Computed values

Compound & Space group & Case & Functional & Remark & E_form [eV] \\
\hline
AlNi2O6Sb & R3 & neutral nickel-site vacancy (V_Ni) (site 1 of 2), supercell size: 40 atoms, reference: pure elements & PBEsol & doubtful: it includes the strain energy of another functional's geometry & 1.19 \\